{"formula": "Ta3Be2Si", "sg": "Pnma", "xc": "r²SCAN", "bulk modulus [GPa]": 209}
{"formula": "SrCa2GeS4", "sg": "Pm", "xc": "r²SCAN", "volume [Å³/atom]": 24.3}
{"formula": "LiCuCdGeS4", "sg": "I-4", "xc": "HSEsol", "computed smallest direct gap [eV]": 2.56, "computed electronic band gap Eg with SOC included [eV]": 2.55, "density [g/cm³]": 3.94, "formation energy ΔEcp relative to the most competing phases [meV/atom]": 5}
{"formula": "yttrium iron silicide YFeSi", "sg": "P4/nmm", "case": "(001) facet", "xc": "r²SCAN", "surface formation energy [J m-2]": 0.83}
{"formula": "Co-Ni-Al compound Co4Ni5Al", "sg": "Cmmm", "xc": "r²SCAN", "net transport spin polarization along the majority-spin direction [%]": 58, "lowest plasma frequency ωp along any direction [eV]": 4.20, "maximum plasma frequency over all directions [eV]": 5.12, "resistivity × mean free path (ρλ) [10⁻¹⁶ Ω m²]": 10.8, "best-axis resistivity scaling figure of merit ρ0 × λ [10⁻¹⁶ Ω m²]": 9.0, "ρλ along the worst axis [10⁻¹⁶ Ω m²]": 16.9}
{"formula": "lanthanum protactinium oxide La6PaO12", "sg": "R-3", "xc": "r²SCAN", "site magnetic moment (max.) [Bohr magnetons]": 0.15, "saturation magnetisation μ_0M_s [T]": 0.04, "magnitude of the spin polarization at the Fermi level [%]": 96, "min(E_non-FM) − EFM [meV per magnetic atom]": 11}
{"formula": "La8Ti7IrNb7WO48", "sg": "P1", "xc": "r2SCANh", "computed Eg [eV]": 1.98}
{"formula": "holmium rhodium arsenide Ho2Rh12As7", "sg": "P-3", "case": "(21-31) facet", "xc": "r²SCAN", "surface formation energy [J m-2]": 1.39}
{"formula": "Cu2CdGe4S10", "sg": "I-42d", "xc": "r²SCAN", "density [g/cm³]": 3.86, "formation energy ΔEcp relative to the most competing phases [meV/atom]": 31, "E_coh per atom [eV per atom]": 3.58}
{"formula": "cesium praseodymium sulfide CsPrS2", "sg": "P6_3/mmc", "xc": "HSEsol", "density [g/cm³]": 4.56, "formation energy ΔEcp relative to the most competing phases [meV/atom]": -133}
{"formula": "CuInHfS4", "sg": "Imma", "xc": "HSE06", "computed smallest direct gap [eV]": 1.26, "computed electronic band gap Eg with SOC included [eV]": 1.25}
{"formula": "Ta3CdP2S2", "sg": "P-62m", "xc": "r²SCAN", "computed Eg [eV]": 0.00}